First-principles data

| Compound | Symmetry | System | Method | Result |
|---|---|---|---|---|
| GaAlS3 | Pnma | - | HSE06 | volume per atom 21 Å3/atom |
| Hf2Ni4ZnGa | P-3m1 | (11-20) face, 10.1 Å thick film | PBEsol | surface energy per unit area 2.1 J m⁻² |